Within DFT (PBEsol), Cd₂SbPO₆ in Cmcm (remark: doubtful) is found to have a hole effective mass m_h* harmonically averaged over directions of 2.201 m0. CHN₅O₃ in Cc (-2.4% uniaxial strain along [001], other dimensions held) was studied in HSE06+D3 (remark: doubtful), where its hole effective mass m_h* harmonically averaged over directions equals 4.790 m0. Cs3MnO4 in I-42m (on the lattice of Cs3ReO4) was studied in mTASK (remark: doubtful), where its hole effective mass m_h* harmonically averaged over directions equals 7.981 m0. Within DFT (r2SCAN), LiAuAl₂Se₄ in I-42m (remark: doubtful) is found to have a hole effective mass m_h* harmonically averaged over directions of 0.942 m0.